{"formula": "K6Cl5Br", "sg": "P2/m", "case": "Rb substituting for K (site 4 of 4), 1 in 12", "xc": "HSE06@PBE", "calculated width of the largest electronic gap close to E_F [eV]": 5.803, "calculated electronic gap between occupied and empty levels [eV]": 5.803}
{"formula": "β-NaFeO2-type magnesium silicon nitride", "case": "(010) slab, slab thickness = 13.0 Å", "xc": "GGA-PBE", "surface energy [J/m²]": 1.9}
{"formula": "ordered Ga0.5Al0.5P0.5As0.5", "sg": "Pmm2", "case": "neutral phosphorus monovacancy (V_P) (site 3 of 3), 24 atoms per supercell", "xc": "GGA-PBEsol", "remark": "doubtful: the cells may differ in a second way, such as a distortion that only some of them made, so their differences needn't come from the stated change", "calculated width of the largest electronic gap close to E_F [eV]": 0.529}
{"formula": "Al4SeS3", "sg": "P3m1", "case": "P substituting for Se, 1 in 4", "xc": "PBE+D3(BJ)", "unit-cell parameter a [Å]": 3.602, "lattice parameter c [Å]": 15.71, "average distance from the dopant site to its 3 nearest neighbors [Å]": 2.286, "change in cell volume per atom [%]": -0.375}
{"formula": "yttrium scandium nitride YSc4N5", "sg": "C2/m", "xc": "GGA-PBEsol", "unit-cell parameter a [Å]": 10.68, "lattice constant b [Å]": 3.220, "lattice parameter c [Å]": 7.900}
{"formula": "SnPb2GeSe4", "sg": "P4/mmm", "xc": "r²SCAN", "bulk modulus [GPa]": 53}
{"formula": "GeSi2", "sg": "P3m1", "case": "neutral germanium monovacancy (V_Ge) (site 3 of 4), 48-atom simulation cell, Ge-rich chemical potentials", "xc": "PET-OMat-S (machine-learned potential)", "ΔE_f [eV]": 3.3}
{"formula": "tetragonal lanthanum dicarbide", "case": "(110) slab, slab thickness = 5.5 Å", "xc": "r²SCAN", "workfunction [eV]": 2.1}
{"formula": "TiS3", "case": "sheet", "xc": "GGA-PBEsol", "mean in-plane stiffness (2D Young's modulus) [N/m]": 91.90}
{"formula": "monoclinic AlNbO4", "sg": "C2/m", "case": "(001) surface, 6.2 Å film", "xc": "GGA-PBEsol", "surface energy [J/m²]": 0.8}
{"formula": "InGa2AsSb2", "sg": "P3m1", "case": "selenium-for-arsenic substitution (Se_As), on 1 of 4 sublattice sites", "xc": "r²SCAN", "mean density of states in a window of roughly ±0.4 eV centred on E_F [states/eV per atom]": 0.115}
{"formula": "rubidium yttrium cadmium arsenide RbYCdAs2", "sg": "Cmc2_1", "case": "(010) slab, slab thickness = 7.5 Å", "xc": "GGA-PBEsol", "ionization energy [eV]": 3.4}